First-principles data

Within DFT (PBE), the (10-10) surface of 4H-SiC [P63mc] (8.0 Å film, hydrogen-capped) is found to have a nucleus-to-nucleus film thickness excluding hydrogen atoms of 7.133 Å and a d_min (non-H atoms only) of 1.887 Å.
zinc-blende Si0.5Ge0.5(110) (9.8 Å thick hydrogen-passivated film) was studied in DFT (PBEsol), where its nucleus-to-nucleus film thickness excluding hydrogen atoms equals 7.779 Å and its d_min (non-H atoms only) equals 2.382 Å.
Within DFT (PBEsol), Si(001) [C2/m, No. 12] (17.3 Å thick hydrogen-passivated film) is found to have a nucleus-to-nucleus film thickness excluding hydrogen atoms of 16.42 Å and a d_min (non-H atoms only) of 2.317 Å.
ordered Sn0.25Si0.75(11-20) [P3m1, No. 156] (8.0 Å thick hydrogen-passivated film) was studied in DFT (r2SCAN), where its nucleus-to-nucleus film thickness excluding hydrogen atoms equals 6.319 Å and its d_min (non-H atoms only) equals 2.359 Å.
The (100) surface plane of tin silicide (SnSi2) [I-4m2, No. 119] (4.1 Å thick hydrogen-passivated film) was studied in DFT (PBE), where its nucleus-to-nucleus film thickness excluding hydrogen atoms equals 2.332 Å and its d_min (non-H atoms only) equals 2.351 Å.
The (110) surface of C [Fd-3m] (6.3 Å film, hydrogen-capped) was studied in DFT (PBE), where its nucleus-to-nucleus film thickness excluding hydrogen atoms equals 5.000 Å and its d_min (non-H atoms only) equals 1.525 Å.
Within DFT (PBE), ordered Sn0.5Ge0.5(0001) [P-6m2, No. 187] (14.4 Å thick hydrogen-passivated film) is found to have a nucleus-to-nucleus film thickness excluding hydrogen atoms of 11.43 Å and a d_min (non-H atoms only) of 2.510 Å.